Calculated properties

At the r2SCAN with half a core hole level, an O atom (neighbours Ga at 1.88 Å (which has 4 O), Ga at 1.92 Å (5 O), In at 2.11 Å (4 O); 3.41 Å from the defect) at an O vacancy (charge 0; the missing O was bonded to 2 In and 2 Zn; nearest metals In at 1.8 Å, In at 2.2 Å, Zn at 2.5 Å and Zn at 2.6 Å) in InGaZnO4 in a low-density amorphous state at 5.24 g/cm³ (1 eV broadening, energy scale calibrated to ZnO's measured peak) (remark: such values missed their lab check; a learned potential made the glass) shows an oxygen K-edge XAS onset (0.25 Mb cross-section threshold) of 530.82 eV, a centroid energy of the O K-edge absorption spectrum between 528 and 548 eV of 539.07 eV, an energy of the 1st of 4 peaks in the oxygen K-edge X-ray absorption spectrum of 532.0 eV, an energy position of oxygen K-edge XANES peak 2 of 4 of 535.5 eV, an O K-edge photoabsorption peak location (no. 3 of 4) of 537.6 eV and an energy position of peak 4 of 4 in the O K-edge X-ray absorption near-edge structure of 543.8 eV.